DFT results

Compound; System; Functional; Remark; Energy change of the conversion reaction [eV]
pristine MnO(100) surface; reaction Mn* + WF6(g) → [1 W in Mn's place, with 4 F adsorbed]* + MnF2(g) at a top Mn atom (originally bonded to 5 O), 1.35 nm² supercell; r²SCAN+rVV10; "not checked against measurements; the new atom lies far from the old one's site"; -1.07